amorphous InGaZnO4 (a-InGaZnO4), Ga atom (bonded to 5 O; 2.81 Å from the defect) at an O vacancy (charge 0; the missing O was bonded to 1 In, 1 Ga and 1 Zn; nearest metals Ga at 1.8 Å, In at 2.1 Å, Zn at 2.4 Å, Ga at 2.8 Å and Ga at 3.2 Å); HSE06 on r2SCAN geometries (remark: such values missed their lab check; a learned potential made the glass; it may ionize in a larger cell); ⁷¹Ga quadrupole coupling C_Q (eQV_zz/h): 19.8 MHz
elementary step C2H4* → CH2CH* + H* at the Al/Ni-terminated (110) surface of NiAl; rev-vdW-DF2 (remark: not checked against measurements); ΔEr (each adsorbed species calculated separately): 0.21 eV
dehydrated a-SiO2 (strained, exposed Si sites, 1.4 free OH nm⁻²), C atom (in C6H16HfN2; bonded to 3 H and N; C-N 1.44 Å) of reacted Hf(NEtMe)4 (split into C6H16HfN2 (on O and Si) and 2 × C3H8N (on Si)), coverage 0.69 per nm²; r2SCAN on r2SCAN+rVV10 geometries (remark: one small patch, and a learned potential made the glass; the surface is metastable, as it has a lower form; other products may be lower); Bader atomic charge q(C) in the electronic ground state: 0.41 e; Bader charge on core-ionised C, counting the hole's positive charge: -0.73 e; gain in QTAIM electron population of the adsorbate due to the core hole (exaggerates the charge transfer): 0.17
bare Mo(110) slab, trimethylgallium adsorbed on a full inhibitor layer of (dimethylamino)trimethylsilane (bound by SiMe3(NMe2) → SiC5H14N* + ½ H2; 2.0 per nm²), 1.54 nm² cell, gas at 10 Pa; transition-state theory on rev-vdW-DF2//r2SCAN+rVV10 (remark: not checked against measurements; it binds more strongly between the inhibitors; rates may be too high at low temperature; with estimated vibrations); log10 of the equilibrium site occupancy (fraction of sites) by the intact molecule at 250 °C, neglecting reactions: -9.5